Simulation summary

Formula & Space group & Method & Shear modulus [GPa] & Young's modulus [GPa] & Poisson ratio & Density [g/cm³] & Hydrostatic bulk modulus [GPa] & Universal anisotropy index \\
\hline
Cs$_3$Be$_2$PaO$_6$ & P$\bar{3}$m1 & DFT (r2SCAN) & 24.9 & 64.3 & 0.29 & 5.53 & 44.0 & 4.6 \\